{"formula": "KLiSeO4", "sg": "Imm2", "case": "Imm2 order", "xc": "MACE-MPA-0 (machine-learned potential)", "formation energy [eV/atom]": -1.31}
{"formula": "Co2 Hf1 Si6 Ti1 Zr2", "sg": "Cm, monoclinic", "xc": "r²SCAN", "remark": "doubtful: it includes the strain energy of another functional's geometry", "formation energy [eV/atom]": -0.34}
{"formula": "Mg2 O8 P2 Sr1", "sg": "R-3, rhombohedral", "xc": "GGA-PBEsol", "formation energy [eV/atom]": -2.80}
{"formula": "Fe4 Ge2 Ir1 Ni1", "sg": "P-4m2, tetragonal", "xc": "GGA-PBEsol", "formation energy [eV/atom]": -0.14}
{"formula": "Ag1 O2 Sb1", "sg": "R-3m, rhombohedral", "xc": "r²SCAN", "remark": "doubtful", "formation energy [eV/atom]": -0.28}
{"formula": "Cu5SnSi", "sg": "P4/mmm", "xc": "r²SCAN", "formation energy [eV/atom]": 0.03}
{"formula": "Mg1 Rh2 Ta1", "sg": "Fm-3m, cubic", "xc": "BLYP", "formation energy [eV/atom]": -0.65}
{"formula": "C4 Ta1 W1 Zr2", "sg": "R-3m, rhombohedral", "xc": "GGA-PBEsol", "formation energy [eV/atom]": -0.67}
{"formula": "B12 Ti1", "sg": "Fm-3m, cubic", "xc": "RPA@r2SCAN", "formation energy [eV/atom]": -0.09}
{"formula": "Cd1 Ge1 Rb2 Te4", "sg": "I-42m, tetragonal", "xc": "GGA-PBEsol", "formation energy [eV/atom]": -0.57}
{"formula": "Ag4CuAuNb2Te8", "sg": "I-4m2", "xc": "PET-OMat-S (machine-learned potential)", "formation energy [eV/atom]": -0.28}
{"formula": "Mg1 Mn1 Pt1 Rh1", "sg": "F-43m, cubic", "xc": "r2SCAN+rVV10", "formation energy [eV/atom]": -0.65}